Co-Cu compound Co8Cu in I4/mmm, neutral cobalt monovacancy (next to 11 Co and 1 Cu), 27-atom supercell by DFT (r2SCAN) => mean outward displacement of first-shell atoms from the defect site -0.010 Å, greatest distance moved by any host atom 0.059 Å